Crystal, Space group, System, Method, Remark, Result
amorphous In-Ga-O with In:Ga = 1:2, -, "O atom (bonded to 2 In and 1 Ga; 3.46 Å from the defect) at an O vacancy with one H 2.7 Å away (charge -1; as H on metal; the missing O was bonded to 1 In and 2 Ga; the metals nearest to the vacant site are Ga at 0.8 Å, In at 2.3 Å, Ga at 2.8 Å, Ga at 3.2 Å and Ga at 3.5 Å)", HSE06 on r2SCAN geometries, "such values missed their lab check; a learned potential made the glass; metals trap two of the electrons, and in HSE06 such forms are almost never as stable as charge +1", ¹⁷O quadrupole coupling constant (C_Q) 4.36 MHz
a-GeSe2, -, "reaction Se-Se + H2 → Se-H + H-Se of one molecule with one Se-Se bond, minimum over the sampled bonds of this type", PBE0-D3(BJ) on r2SCAN+rVV10 geometries, "barely checked against measurements; a learned potential made the glass; probably about 0.2 eV too low, to judge by coupled cluster on molecules; a higher saddle may lie on the way", saddle-point energy (isolated molecule + pristine glass taken as zero) 1.12 eV
4H-SiC, -, "potassium dopant on a carbon site, 4H structure, defect on C_h with net charge +1 and 2 unpaired electrons, carrier scattering not included, mean over crystal directions", PBEsol (partly with r2SCAN force constants) + T-matrix and Boltzmann transport, "the same calculation in r2SCAN missed its lab check on dopants that give free carriers; the defect's scattering is probably a little low; leaves out scattering by the defect's spin or reorientation; from a small supercell, whose images affect the defect strongly; sensitive to a small gap between the defect's levels", defect density required to reduce the lattice thermal conductivity by 10% at 300 K 2.1e+18 cm^-3; defect density required to reduce the lattice thermal conductivity by 50% at 300 K 3.8e+19 cm^-3
"amorphous multicomponent oxide with In, Ga and Zn cations in a mole ratio of 2:3:1", -, "O atom (neighbours Ga at 1.92 Å (which has 4 O), Ga at 1.97 Å (5 O), Ga at 1.98 Å (4 O), In at 2.43 Å (6 O)), no defects, quench #6, broadening = 1 eV, energy calibrated to expt. ZnO peak", r2SCAN with half a core hole, such values missed their lab check; a learned potential made the glass, "O K-edge XANES onset energy at σ = 0.25 Mb 532.94 eV; E_centroid (O K-edge XAS, 528–548 eV) 538.99 eV; O K-edge NEXAFS peak position (1st of 2) 535.4 eV; position of the 2nd of 2 oxygen K-edge absorption peaks 538.7 eV"
cubic Y2O3, Ia-3, "Ge on Y's site, charge 0, spin 1/2, on the Y site with 6 O at a mean 2.28 Å, about C3 symmetry, nucleus: Y with 6 O at 2.24 to 2.35 Å, 3.79 Å from the atom with the most spin, mean of 3 alike", r2SCAN on HSE06 geometries, this charge is never the stable one, site spin magnetisation (Voronoi-cell integration) 0.006 electrons
oxidative addition Ru(PF3)4(g) + H2(g) → RuH2(PF3)4(g), -, -, ωB97M-V//ωB97X-D3(BJ), this method missed its lab check on transition metals' reaction enthalpies, enthalpy of reaction at 298 K -175.8 kJ mol⁻¹; reaction free energy ΔG at 100 °C and 1 bar -128.3 kJ mol⁻¹; reaction free energy ΔG at 200 °C and 1 bar -115.1 kJ mol⁻¹; reaction free energy ΔG at 300 °C and 1 bar -101.8 kJ mol⁻¹; reaction free energy ΔG at 400 °C and 1 bar -88.4 kJ mol⁻¹
Ta at the Ir(111)/TiN(111) coincidence interface with N-terminated TiN, -, "1 solute per 1.02 nm², 16:13 surface unit cell match, twist angle 13.9°, TiN strain 0.8% and 0.8%", PBEsol, "the same calculation in r2SCAN missed its lab check; an idealized interface, with no sites tried inside the TiN", "solute-induced change in the work of separation per solute atom in the Rice-Wang model, solute on the Ir side after fracture (negative = embrittling) 0.62 eV"
reconstructed bare β-Ga2O3(010), -, "recoil ejection of O from the surface, O atom 1.53 Å below the topmost atom, with 3 O-Ga bonds to the surface, recoil along the outward surface normal, 1.37 nm² cell, 0 K", HSE06 on r2SCAN geometries, not checked against measurements, energy cost of removing a neutral oxygen atom with all atomic positions fixed 6.96 eV
β-Ga2O3 (space group C2/m) doped with 1.6×10²¹ cm⁻³ As (4.17% substitution on the Ga sublattice), -, "ordered array of neutral impurities, 6 nearest-neighbor O, pure host's r2SCAN lattice, local symmetry Cs, spin-orbit coupling neglected", LAK on r2SCAN geometries, "not checked against measurements; another form is close in energy, and other methods may prefer it", computed lowest unoccupied minus highest occupied band energy in the doped supercell over the k-point set 1.744 eV
zircon-type ZrSiO4, -, interstitial palladium, r²SCAN, the spin is unsure; a lower state may be missing, number of unpaired spins in charge state +4 0.0; number of unpaired spins in charge state +3 1; number of unpaired spins in charge state +1 1; number of unpaired spins in charge state 0 0.0; number of unpaired spins in charge state -2 0.0; number of unpaired spins in charge state -3 1
the aqueous reaction H3PO4 + In(OH)2(NHInCl2(H2O))(H2O) → P(O)(OH)2(OInCl2(H2O)) + In(OH)2(NH2)(H2O), -, "undissociated molecules at 1 mol/L in pure water, no explicit solvent", LC-ωPBE-D3(BJ)/SMD//B3LYP-D4, checked against only a few measurements, G(products) − G(reactants) at 25 °C -29.2 kJ mol⁻¹
reaction SiH2Cl2* → SiHCl2* + H* on Si-terminated PtSi(011) (axes b < a < c) precovered with 3.8 CH2CHCH2 per nm², -, surface cell area 1.58 nm², rev-vdW-DF2, not checked against measurements, reaction energy at infinite separation of the adsorbed species -0.57 eV